We ran PBEsol on HSE06 geometries on a Ga vacancy defect next to an interstitial H atom in cubic gallium(III) phosphide (charge 0, spin 1, about C3v symmetry, nucleus: P with 1 H at 1.41 Å and 3 Ga at 2.36 Å, 3.94 Å from the atom with the most spin) (remark: the isotropic part lacks core polarization; in a test radical the isotropic part was over 25% off the all-electron value) and found that its isotropic hfcc a(³¹P) is -4.59 MHz and its ³¹P dipolar HFC A<sub>dip</sub> (A∥ = A<sub>iso</sub> + 2A_dip) is -1.28 MHz.